DFT results

compound; symmetry; functional; remark; ω_max(Γ) [cm⁻¹]
Mg-Sc-Al compound Mg2ScAl; I4/mmm, No. 139; PET-OMat-S (machine-learned potential); without LO-TO splitting; 281
BaSnZr2O6; Amm2; MACE-MPA-0 (machine-learned potential); without LO-TO splitting; 693